Simulation summary

- ZrCuGe2 (space group P4/nmm): HSE06 formation energy -0.5 eV/atom
- Ti$_2$TaMo$_3$ (space group P2/m): LAK (remark: doubtful: it includes the strain energy of another functional's geometry) formation energy 0.0 eV/atom
- MgP2 (space group Pna21): MACE-MPA-0 (machine-learned potential) formation energy -0.4 eV/atom
- ordered In$_{0.5}$Ga$_{0.25}$Al$_{0.25}$As (space group Pmm2): PET-MAD-S 1.6 (machine-learned potential) formation energy -0.4 eV/atom